DFT results

According to SCAN+rVV10, Na_{Cr} in C11b Cr2Al (space group No. 139) (1 of 18 replaced) has a D(E) averaged from about 0.4 eV below to about 0.4 eV above EF of 0.706 states/eV per atom.
At the hybrid DFT (HSE06) level, neutral V_{Rh} in strontium rhodium silicide (SrRh4Si3) (space group No. 123) (cell size N_atoms = 32) shows a D(E) averaged from about 0.4 eV below to about 0.4 eV above EF of 0.309 states/eV per atom.
At the optB88-vdW level, barium magnesium copper silicide (BaMgCu2Si2) (space group No. 164) shows a D(E) averaged from about 0.4 eV below to about 0.4 eV above EF of 0.472 states/eV per atom.
At the DFT (r2SCAN) level, neutral Ru_{Co} (next to 9 Co and 3 Ru) in RuCo3 intermetallic (space group No. 187) (cell size N_atoms = 36) shows a D(E) averaged from about 0.4 eV below to about 0.4 eV above EF of 0.998 states/eV per atom, an electron spin polarization in an energy window around EF of -29.07 %, a net μ_spin per cell of 46.01 μ_B and a largest single-site spin moment (m_max) of 1.944 μ_B.
According to DFT (r2SCAN), Hf2ZrNi3Ga3 intermetallic (space group No. 38) has a D(E) averaged from about 0.4 eV below to about 0.4 eV above EF of 0.378 states/eV per atom and an excess enthalpy over a mechanical mixture of P-62m HfNiGa and P-62m ZrNiGa of 0.589 meV per atom.
According to DFT (r2SCAN), As substituting for Sn (site 1 of 2) in La12InSn3 (space group P4/mmm) (1 in 6) has a D(E) averaged from about 0.4 eV below to about 0.4 eV above EF of 1.150 states/eV per atom.
At the hybrid DFT (HSE06) level, Ga_{Zn} in ScAuZnIn intermetallic (space group No. 216) (1 of 8 replaced) shows a D(E) averaged from about 0.4 eV below to about 0.4 eV above EF of 0.297 states/eV per atom.
At the hybrid DFT (HSE06) level, a neutral As vacancy (site 2 of 2) in Y4BiAs2Se (space group P2/m) (32-atom cell) shows a D(E) averaged from about 0.4 eV below to about 0.4 eV above EF of 0.276 states/eV per atom.
At the rVV10 level, N substituting for S in Pt4SSe6Te (space group P1) (1 in 4) shows a D(E) averaged from about 0.4 eV below to about 0.4 eV above EF of 0.316 states/eV per atom.
At the DFT (r2SCAN) level, yttrium hafnium platinum silicide (Y2HfPt3Si4) (space group No. 115) shows a D(E) averaged from about 0.4 eV below to about 0.4 eV above EF of 0.307 states/eV per atom.
According to DFT-PBEsol, Al substituting for Si in LaScRhSi2 (space group I-4m2) (1 in 10) has a D(E) averaged from about 0.4 eV below to about 0.4 eV above EF of 0.434 states/eV per atom.
At the DFT-PBEsol level, IrCo6Pt intermetallic (space group No. 187) shows a D(E) averaged from about 0.4 eV below to about 0.4 eV above EF of 1.113 states/eV per atom, an electron spin polarization in an energy window around EF of -15.84 % and a largest single-site spin moment (m_max) of 1.679 μ_B.
At the r2SCAN+SOC level, La3Cu (space group Pnma) shows a D(E) averaged from about 0.4 eV below to about 0.4 eV above EF of 1.173 states/eV per atom.
At the DFT (r2SCAN) level, hafnium chromium arsenide (HfCrAs) (space group No. 189) shows a D(E) averaged from about 0.4 eV below to about 0.4 eV above EF of 0.753 states/eV per atom.
According to DFT (r2SCAN), VRuCoNi intermetallic (space group No. 47) (remark: doubtful) has a D(E) averaged from about 0.4 eV below to about 0.4 eV above EF of 0.664 states/eV per atom, an electron spin polarization in an energy window around EF of -32.10 % and a largest single-site spin moment (m_max) of 1.622 μ_B.
According to OFR2, Zr2FePd9 intermetallic (space group No. 123) has a D(E) averaged from about 0.4 eV below to about 0.4 eV above EF of 0.444 states/eV per atom, an electron spin polarization in an energy window around EF of -22.60 % and a largest single-site spin moment (m_max) of 3.421 μ_B.
At the r2SCAN+SOC level, neutral v_{C} (next to 6 Nb) in VNbCSn (space group No. 164) (cell size N_atoms = 32) shows a D(E) averaged from about 0.4 eV below to about 0.4 eV above EF of 0.591 states/eV per atom.
At the DFT-PBEsol level, Cd_{Cu} (6-fold site) in lanthanum copper oxide (LaCu7O12) (space group No. 204) (1 of 14 replaced) shows a D(E) averaged from about 0.4 eV below to about 0.4 eV above EF of 0.457 states/eV per atom.
According to DFT-PBEsol, Fe-site vanadium (next to 8 Fe) in D03 Fe3Si (1 of 24 replaced) has a D(E) averaged from about 0.4 eV below to about 0.4 eV above EF of 0.865 states/eV per atom, an electron spin polarization in an energy window around EF of 29.58 %, a net μ_spin per cell of 30.61 μ_B and a largest single-site spin moment (m_max) of 2.511 μ_B.
According to hybrid DFT (HSE06), gold tin bismuth antimonide (Au3SnBiSb) (space group No. 63) has a D(E) averaged from about 0.4 eV below to about 0.4 eV above EF of 0.347 states/eV per atom.
At the r2SCAN+rVV10 level, neutral Al_{i} in Ir2CoAl4 intermetallic (space group No. 166) (cell size N_atoms = 28) shows a D(E) averaged from about 0.4 eV below to about 0.4 eV above EF of 0.416 states/eV per atom.
At the r2SCAN+rVV10 level, neutral V_{Cd} in Cd4FeOSe4 (space group No. 82) (cell size N_atoms = 30) shows a D(E) averaged from about 0.4 eV below to about 0.4 eV above EF of 0.211 states/eV per atom, an electron spin polarization in an energy window around EF of -98.10 %, a net μ_spin per cell of 14.01 μ_B and a largest single-site spin moment (m_max) of 3.712 μ_B.
At the optB88-vdW level, Pt2Zn3Sn2 (space group P63/mmc) shows a D(E) averaged from about 0.4 eV below to about 0.4 eV above EF of 0.275 states/eV per atom.
At the rev-vdW-DF2 level, La2Pd3CuAl4 intermetallic (space group No. 115) shows a D(E) averaged from about 0.4 eV below to about 0.4 eV above EF of 0.736 states/eV per atom.